First-principles data

HSE06@PBE run on Zn3SO2(1 1 0) (No. 36), film thickness 15.3 Å finished: calculated smallest direct gap = 3.074 eV